DFT results

interstitial H in amorphous In-Ga oxide (In:Ga = 1:1), Fermi level at the conduction band minimum, against ½H2 by DD-PBE0 (remark: a learned potential made the glass; the activation energy is too high, to judge by measurements) => standard deviation over samples of the lowest formation energy plus long-range migration barrier (charge +1) 0.10 eV
gaseous FeBr2, name: iron dibromide by r²SCAN-D4//ωB97X-D3(BJ) (remark: not checked against measurements) => vertical ionization energy 9.32 eV, adiabatic ionization energy 9.20 eV, vertical electron affinity 2.18 eV, adiabatic electron affinity 2.18 eV, anion vertical detachment energy 2.26 eV
gaseous Ti(NH2)3, name: triamidotitanium by ωB97X-D3(BJ) => zero-point energy 1.973 eV
pristine monoclinic HfO2(-111), surface Hf atom (bonded to 6 O, and to S of the adsorbate; 1.3 Å below the adsorbate-free surface's top heavy atom) beside reacted EtSH (split into C2H5S (on Hf) and H (on O)), at a coverage of 0.76/nm² by r²SCAN+rVV10 (remark: other products may be lower) => shortest bond length Hf-O 2.06 Å, longest bond length Hf-O 2.26 Å, bond length Hf-S (to the adsorbate) 2.56 Å
amorphous InGaZnO4 with a low mass density of 5.53 g cm⁻³, Ga atom (neighbours O at 1.84, 1.89, 2.03 and 2.09 Å; H at 1.62 Å; nearest metal Zn at 2.80 Å; 1.62 Å from the defect) at interstitial H (charge -1; as H on metal; nearest metals Ga at 1.6 Å, Zn at 2.0 Å, Ga at 2.6 Å, Zn at 3.1 Å and In at 3.2 Å) by LAK ΔSCF on r²SCAN geometries (remark: not checked against measurements; a learned potential made the glass; usually not the lowest form at this charge; without the cell's charged background, about 0.2 eV higher per unit of positive charge) => core-level Ga 2p binding-energy shift (relative to its element's mean in the defect-free film) -0.30 eV
gas-phase metathesis of NbI5 with SiH3N(CH3)2 to form Nb(N(CH3)2)I4 and SiH3I by PBE0-D3(BJ)//ωB97X-D3(BJ) (remark: not checked against measurements) => activation enthalpy at 298 K (from separated reactants, singlet path) 38.6 kJ/mol
gas-phase ligand exchange between Hf(CH3O)4 and AlH3 to form HfH(CH3O)3 and AlH2(CH3O) by ωB97X-D3(BJ) => reaction entropy at 298 K and 1 bar 25.9 J/(mol K), zero-point contribution to the reaction enthalpy 5.8 kJ/mol
aqueous [Al(C3H2O4)(H2O)4]⁺, octahedral, singlet, ligand bound by 2 carboxyl O; ligand, in any protonation state: malonate by ωB97M-V/SMD//B3LYP-D4 with 12 explicit outer waters => total intrinsic atomic orbital charge on the outer waters 0.55 e
bilayer of MoSSe (S-Mo-Se from the bottom) on WSe2 midway between AbA BaB and AbA CbC stacking, sites labeled bottom to top, uppercase for anions and lowercase for cations, strained to the same lattice parameter by rev-vdW-DF2 (remark: not checked against measurements; sensitive to the choice of valence shells) => energy relative to AbA BaB stacking 23.03 meV per unit cell, interlayer spacing between the facing atomic planes 3.213 Å
Co (Fm-3m), free-standing 0.69 nm thick (100) film, 4 atomic layers by r²SCAN on rescaled PBEsol geometries (remark: a lower magnetic state may have been missed) => density of states at the Fermi level 0.710 states/(eV atom)
gaseous WCl3(OH)⁺, doublet, cation of: trichloro(hydroxo)tungsten by ωB97X-D3(BJ) => Hirshfeld charge on the W atom 0.76 e, Hirshfeld charge on each Cl atom 0.06 e, Hirshfeld charge on the hydroxo ligand 0.06 e, Hirshfeld spin population on the W atom 0.72, Hirshfeld spin population on each Cl atom 0.08, Hirshfeld spin population on the hydroxo ligand 0.04
4H-SiC (P63mc), interstitial Rh, net spin 0 μB at charge +3 and 1 μB at charge +2 by DFT-HSE06 (remark: such barriers missed their lab check, and real ones can be far lower) => classical capture barrier from the configuration-coordinate curves (hole capture at charge +2) 0.02 eV, Marcus capture barrier (hole capture at charge +2) 0.02 eV
Ir_2 cluster on the clean α-Al2O3(0001) surface, lowest-energy 3D or upright configuration by r²SCAN+rVV10 (remark: the heaped form may be barely stable, or a saddle) => shortest Ir-Ir distance within the cluster 2.24 Å, shortest distance to a surface O atom 2.12 Å, net Bader charge on the cluster -0.22 e, net Hirshfeld spin moment on the cluster 2.0 μB, adhesion energy against the free cluster frozen in this shape (positive if bound) 2.67 eV
OH-covered wurtzite CoO(0001) (5.7 bridging OH/nm²) as a model for the native oxide on Co, bis(ethylcyclopentadienyl)ruthenium adsorbed on a full inhibitor layer of acetic acid (bound by AcOH + OH* → C2H3O2* + H2O; 5.7 per nm²), less one molecule per cell,, lateral cell area 1.40 nm², under 10 Pa of gas by transition-state theory on r²SCAN+rVV10 (remark: not checked against measurements; with estimated vibrations) => log10 of the equilibrium fractional coverage by the intact molecule, ignoring reactions (250 °C) -7.1
AlH2(N(CH3)2) adsorbed on Al-terminated RuAl(100) by rev-vdW-DF2 => shortest bond from adsorbate Al to surface Al 2.58 Å, shortest bond from adsorbate Al to surface Ru 2.62 Å, shortest bond from adsorbate N to surface Al 2.02 Å, shortest bond from adsorbate H to surface Al 1.77 Å, Al-N bond length within the adsorbate 1.96 Å, C-N bond length within the adsorbate 1.48 Å
two-atom system of uncharged Mg and Cu in free space, lowest state found, φ defined by V(r) = (Z_1Z_2e²/4πε_0r)φ(r) by scalar-relativistic r²SCAN (remark: not checked against measurements) => screening function (0.45 Å apart) 0.0841, screening function (0.5 Å apart) 0.0687, screening function (0.6 Å apart) 0.0473, screening function (0.7 Å apart) 0.0336, screening function (0.8 Å apart) 0.0233, screening function (0.9 Å apart) 0.0157